LaTi(PO4)2 (space group C2); r²SCAN+U; phonon free energy at 50 K: 89 meV per atom; phonon free energy at 100 K: 87 meV per atom; phonon free energy at 200 K: 79 meV per atom; phonon free energy at 298 K: 65 meV per atom; phonon free energy at 600 K: -11 meV per atom; phonon free energy at 1000 K: -164 meV per atom
K2Se2O7 (space group #15); r²SCAN; maximum polar LO phonon wavenumber: 992 cm⁻¹
CrSe2 (space group #160), at 300 K; r²SCAN+rVV10; ω at 50% κph accumulation (100 nm grains): 81 cm⁻¹; ω at 90% κph accumulation (100 nm grains): 125 cm⁻¹
half-Heusler ZrIrSb; r²SCAN; maximum polar LO phonon wavenumber: 225 cm⁻¹
SrCa2Te3 (space group Immm), at 300 K; r²SCAN+rVV10; lattice contribution to the thermal conductivity parallel to a: 6.7 W/m·K; κL along b: 8.2 W/m·K; lattice thermal conductivity along [001]: 6.2 W/m·K
Bi2Sb2S3 (space group #166); r²SCAN+rVV10 (remark: without LO-TO splitting); maximum zone-center phonon frequency (no LO-TO splitting): 250 cm⁻¹
NaMo2(PO4)3 (space group #5); r²SCAN+U; mean on-site interatomic force constant (IFC) for Na: 39 N/m; mean on-site interatomic force constant (IFC) for Mo: 496 N/m; mean on-site interatomic force constant (IFC) for P: 980 N/m; mean on-site interatomic force constant (IFC) for O: 348 N/m
half-Heusler LiZnAs; r²SCAN with spin–orbit coupling; intrinsic thermopower at 600 K with a scattering rate proportional to the density of states: -924 μV K⁻¹; intrinsic thermopower at 900 K with a scattering rate proportional to the density of states: -606 μV K⁻¹
Bi2Ti2O7 (space group #12), mobile holes (h⁺); HSE06 with spin–orbit coupling; Seebeck coefficient at 900 K and a carrier concentration of 1e+18 cm⁻³: 735 μV K⁻¹; Seebeck coefficient at 900 K and a carrier concentration of 1e+19 cm⁻³: 536 μV K⁻¹; Seebeck coefficient at 900 K and a carrier concentration of 1e+20 cm⁻³: 339 μV K⁻¹; Seebeck coefficient at 900 K and a carrier concentration of 1e+21 cm⁻³: 151 μV K⁻¹
TiRuAl2 (space group #216); r²SCAN (remark: signs depend on the cell's orientation); e14 component of the piezoelectric stress tensor: -0.33 C/m2
Ca2Bi2Se5 (space group #164); r²SCAN and r²SCAN+rVV10; static dielectric constant κ: 28
LaTaO4 (space group #13), at 300 K; r²SCAN; median mean free path of heat carriers: 31 nm; median vg (heat carriers): 2.7 km/s; median lifetime of heat-carrying phonons: 10 ps
CsKSiSeS2 (space group C2/m), at 300 K; r²SCAN+rVV10; a-axis κph within one 100 nm crystallite: 0.56 W/m·K; lattice thermal conductivity along the b axis within a single 100 nm grain: 0.70 W/m·K; single-grain lattice thermal conductivity κl (c axis, 100 nm grain): 0.59 W/m·K
ZnFeO(PO4) (space group Cc); r²SCAN+U; E_form: -2.1 eV/atom
SrIr2O6 (space group P-31m); r²SCAN (remark: without LO-TO splitting); maximum zone-center phonon frequency (no LO-TO splitting): 684 cm⁻¹
YVSe4 (space group P-1), at 600 K; r²SCAN+rVV10; frequency below which phonons contribute 50% of κL: 24 cm⁻¹; frequency below which phonons contribute 90% of κL: 76 cm⁻¹
BaSO3 (space group Pm); r²SCAN; phonon frequency ω of the mode with the highest Raman intensity: 961 cm⁻¹; area % of the strongest Raman peak: 24; scattering efficiency of the most intense Raman band: 47 ×10⁻⁹ per cm per sr; total Raman scattering efficiency: 200 ×10⁻⁹ per cm per sr; isotropic average of the electronic dielectric tensor: 2.94
Sr2CuO3 (space group #71), at 300 K; r²SCAN; lattice thermal conductivity: 8.9 W/m·K; isotopically pure κph: 8.9 W/m·K; lattice thermal conductivity including grain-boundary scattering (100 nm grains): 5.8 W/m·K; phonon thermal diffusivity Dph: 3.6 mm²/s; CV/V: 2.46 MJ/(m³ K); heat-capacity-weighted anharmonic phonon linewidth as a percentage of frequency: 2.3
Cu2CdSnSeS3 (space group #8); r²SCAN with spin–orbit coupling (remark: The undoped crystal's own electrons and holes change the coefficient by 10 μV/K or more up to 10¹⁸ per cm³ at 300 K, up to 10¹⁹ at 600 K and up to 10²⁰ at 900 K, and the second set's often at heavier doping and lower temperature too. Those values, of which some even have their sign reversed, hang on the gap, and on giving electrons and holes the same relaxation time. r2SCAN usually makes a gap too narrow. HSE06 gives these bands a gap of 0.97 eV); intrinsic thermopower at 300 K with a scattering rate proportional to the density of states: -311 μV K⁻¹; intrinsic thermopower at 600 K with a scattering rate proportional to the density of states: -140 μV K⁻¹; intrinsic thermopower at 900 K with a scattering rate proportional to the density of states: -93 μV K⁻¹
La2SnS5 (space group #55), at 600 K; r²SCAN; 3rd-order/2nd-order force ratio in percent for thermal displacements with classical statistics: 24; four-phonon scattering as a percentage of all scattering of heat-carrying phonons: 16; wave-like tunneling share of κL in percent: 22
AgAlP2S6 (space group #5), electron transport; r²SCAN with spin–orbit coupling; Seebeck coefficient at 900 K and a carrier concentration of 1e+18 cm⁻³: -629 μV K⁻¹; Seebeck coefficient at 900 K and a carrier concentration of 1e+19 cm⁻³: -434 μV K⁻¹; Seebeck coefficient at 900 K and a carrier concentration of 1e+20 cm⁻³: -258 μV K⁻¹; Seebeck coefficient at 900 K and a carrier concentration of 1e+21 cm⁻³: -152 μV K⁻¹
Cs2Au2SnS4 (space group Fddd), at 300 K; r²SCAN+rVV10; ω at 50% κph accumulation (100 nm grains): 30 cm⁻¹; ω at 90% κph accumulation (100 nm grains): 88 cm⁻¹
K2Ni(H2P2O7)2·2H2O (space group P-1); r²SCAN+U (remark: without LO-TO splitting); maximum zone-center phonon frequency (no LO-TO splitting): 3427 cm⁻¹
BaAl2Cl8 (space group #13); r²SCAN+rVV10; calculated band gap: 6.2 eV
NaAlSiO4 (space group #198), electron transport; r²SCAN with spin–orbit coupling; max. power factor/τ (T = 300 K): 3.0 ×10¹⁰ W/(m K² s); max. power factor/τ (T = 600 K): 8.3 ×10¹⁰ W/(m K² s); max. power factor/τ (T = 900 K): 16 ×10¹⁰ W/(m K² s)
AgMnSnSe4 (space group #74); r²SCAN (remark: without LO-TO splitting); maximum zone-center phonon frequency (no LO-TO splitting): 233 cm⁻¹
Ba2V2O7 (space group P-1); r²SCAN; average Ba vibrational frequency ωav: 95 cm⁻¹; average V vibrational frequency ωav: 415 cm⁻¹; average O vibrational frequency ωav: 415 cm⁻¹
ZnPd2PtO6 (space group #65), mobile holes (h⁺); r²SCAN with spin–orbit coupling (remark: The undoped crystal's own electrons and holes change the coefficient by 10 μV/K or more up to 10²⁰ per cm³ at 300 K, up to 10²¹ at 600 K and up to 10²¹ at 900 K, and the second set's often at heavier doping and lower temperature too. Those values hang on the overlap, and on giving electrons and holes the same relaxation time. r2SCAN can close a real gap. HSE06 gives these bands a gap of 0.11 eV); Seebeck coefficient at 900 K and a carrier concentration of 1e+18 cm⁻³: 69 μV K⁻¹; Seebeck coefficient at 900 K and a carrier concentration of 1e+19 cm⁻³: 70 μV K⁻¹; Seebeck coefficient at 900 K and a carrier concentration of 1e+20 cm⁻³: 77 μV K⁻¹; Seebeck coefficient at 900 K and a carrier concentration of 1e+21 cm⁻³: 95 μV K⁻¹
Ba4OF6 (space group P42/nmc); r²SCAN; mean on-site interatomic force constant (IFC) for Ba: 112 N/m; mean on-site interatomic force constant (IFC) for O: 92 N/m; mean on-site interatomic force constant (IFC) for F: 53 N/m
Ta5W3 (space group #123); r²SCAN; phonon free energy at 50 K: 26 meV per atom; phonon free energy at 100 K: 22 meV per atom; phonon free energy at 200 K: 1 meV per atom; phonon free energy at 298 K: -31 meV per atom; phonon free energy at 600 K: -173 meV per atom; phonon free energy at 1000 K: -421 meV per atom
Y4CrOS6 (space group #31); r²SCAN (remark: has imaginary modes; without LO-TO splitting); maximum zone-center phonon frequency (no LO-TO splitting): 460 cm⁻¹
MgGe2Se3 (space group #71); r²SCAN with spin–orbit coupling (remark: The undoped crystal's own electrons and holes change the coefficient by 10 μV/K or more up to 10¹⁹ per cm³ at 900 K, and the second set's often at heavier doping and lower temperature too. Those values hang on the gap, and on giving electrons and holes the same relaxation time. r2SCAN usually makes a gap too narrow. HSE06 gives these bands a gap of 0.88 eV); undoped electrical conductivity over relaxation time along the a axis at 600 K: 0.0050 ×10¹⁸ per Ω m s; undoped electrical conductivity over relaxation time along the a axis at 900 K: 0.12 ×10¹⁸ per Ω m s; undoped conductivity σ along lattice vector b divided by scattering time τ at 600 K: 0.035 ×10¹⁸ per Ω m s; undoped conductivity σ along lattice vector b divided by scattering time τ at 900 K: 0.59 ×10¹⁸ per Ω m s; intrinsic σ/τ along c at 600 K: 0.0044 ×10¹⁸ per Ω m s; intrinsic σ/τ along c at 900 K: 0.092 ×10¹⁸ per Ω m s